Computed values

orthorhombic Zn₂ZrGe₂(001) (Cmcm, No. 63), thickness t = 5.7 Å / HISS (remark: doubtful) / density of states within about 0.2 eV of the Fermi level 0.351 states/eV per atom
tetragonal Sc₂IrO₆ (P4₂/mnm, No. 136) / PBEsol / formation energy -2.26 eV/atom
CaNi4O8 (R-3m), Co substituting for Ni (site 1 of 2), 1 in 8 / LDA (remark: doubtful: it includes the strain energy of another functional's geometry) / substitution energy -1.16 eV
RbB2NbO6 (Pmn21), Mo substituting for Nb, 1 in 4 / r2SCAN (remark: doubtful: two programs disagree under PBEsol) / largest spin moment on one atom 0.849 μB
tetragonal Mn₃Co₅Ni₂(110) (P4/mmm, No. 123), thickness t = 6.9 Å / HSE06 (remark: not the ground state) / calculated band gap 0.00 eV
tetragonal Hf₂Ni₉Al (P4/mmm, No. 123) / r2SCAN / lattice constant a 3.659 Å / lattice constant c 10.78 Å
MnCo2Al3 (P4/mmm), (110) surface, 8.0 Å film / LDA / density of states within about 0.2 eV of the Fermi level 0.675 states/eV per atom / spin polarisation near the Fermi level -12.86 % / largest spin moment on one atom 2.826 μB
cubic TiMo₂Al(110) (F4̄3m, No. 216), thickness t = 8.8 Å / r2SCAN / work function 4.48 eV
monoclinic CrZn₄Ir₄ (Cm, No. 8) / LDA / density of states within about 0.4 eV of the Fermi level 0.749 states/eV per atom / spin polarisation near the Fermi level 37.02 % / largest spin moment on one atom 1.740 μB
CaNiGa2 (Cmcm), (110) surface, 11.2 Å film / PBEsol / surface energy 1.33 J/m2
tetragonal BaAl₂Te₄(100) (P4/nbm, No. 125), thickness t = 12.7 Å / PBEsol / electron affinity 3.61 eV
rhombohedral K₃InF₄ (R3m, No. 160) / PBEsol / mean electron effective mass 0.70 m_e
CaAg2Se2 (P-3m1) / r2SCAN / hole mass (harmonic mean over directions) 0.631 m_e
monoclinic SrRuPb₂O₆(001) (P2₁/c, No. 14), thickness t = 4.1 Å / r2SCAN (remark: doubtful: it includes the strain energy of another functional's geometry) / surface energy 0.72 J/m2
tetragonal BaGaAl (P4/nmm, No. 129) / r2SCAN / lattice constant a 4.479 Å / lattice constant c 8.360 Å
monoclinic Mg₂CdZn₃S₆ (Cm, No. 8), V_Zn⁰ center (site 1 of 3), 48-atom host supercell / r2SCAN+D4 (remark: doubtful: the moment doesn't fit the electron count, so bands are partly filled on this k-mesh) / net spin moment of the cell 1.747 μB / largest spin moment on one atom 0.264 μB
D019 MoCo₃ (P6₃/mmc, No. 194), Rh_Co center, sublattice concentration 1/18 / PBEsol / density of states within about 0.4 eV of the Fermi level 0.905 states/eV per atom / spin polarisation near the Fermi level -1.35 % / net spin moment of the cell 4.636 μB / largest spin moment on one atom 0.395 μB
trigonal Ag₄CuIn₃ (P3m1, No. 156), V_In⁰ center (site 2 of 3), 32-atom host supercell / r2SCAN+D3(BJ)-ATM (remark: doubtful) / density of states within about 0.4 eV of the Fermi level 0.260 states/eV per atom
tetragonal Sc₅SiSe₄(100) (I4/m, No. 87), thickness t = 17.1 Å / HSE06 / work function 2.87 eV
orthorhombic Ta₃MoS₆Se₂ (Imm2, No. 44), Bi_Ta center (next to 4 S and 2 Se), sublattice concentration 1/6 / r2SCAN (remark: doubtful: the cells may differ in a second way, such as a distortion that only some of them made, so their differences needn't come from the stated change) / density of states within about 0.4 eV of the Fermi level 0.451 states/eV per atom
tetragonal ScNi₂Cu₄(101) (I4/mmm, No. 139), thickness t = 11.2 Å / HSE06 / work function 4.50 eV
tetragonal La₅In₂As (I4/mcm, No. 140), Sn_As center, sublattice concentration 1/4 / r2SCAN / substitution energy 0.82 eV
tetragonal lead diselenide(100) (I4/mcm, No. 140), thickness t = 6.4 Å / HSE06 / ionization energy 5.22 eV
Rb5CoTeO2 (P4/mmm), Cs substituting for Rb (10-fold site), 1 in 20 / HSE06 / substitution energy 0.02 eV
VPd3Cu2, (101) film, about 13 Å thick ({301} on the underlying tetragonal axes), with Au for the outermost Cu / r2SCAN / density of states within about 0.2 eV of the Fermi level 0.698 states/eV per atom
trigonal Ra₂SrPo₃(101̄0) (P3̄m1, No. 164), thickness t = 17.4 Å / r2SCAN / electron affinity 3.24 eV
cubic magnesium germanide(111), thickness t = 11.0 Å / r2SCAN / mean distance to the nearest neighbour 2.716 Å / distance between the film's outermost nuclei 8.809 Å / shortest distance between two atoms 2.679 Å
cubic NaCu₃V₄O₁₂ (Im3̄, No. 204), Zn_Cu center, sublattice concentration 1/6 / r2SCAN / substitution energy -1.46 eV
Ga-III (I4/mmm), (100) surface, 11.2 Å film / r2SCAN (remark: doubtful) / density of states within about 0.2 eV of the Fermi level 0.443 states/eV per atom
LaCoC (P42/mmc), neutral H interstitial, 24-atom cell / r2SCAN+rVV10 / density of states within about 0.4 eV of the Fermi level 0.590 states/eV per atom
BaWN3 (C2/m), (010) surface, 5.8 Å film / r2SCAN / ionization energy 2.66 eV
monoclinic KCr₃S₅ (C2/m, No. 12), V_Cr⁰ center (site 4 of 4), 36-atom host supercell / HSE06 (remark: not the ground state; doubtful: a reported test of magnetic order or of stability may not show what is said of it) / largest spin moment on one atom 2.983 μB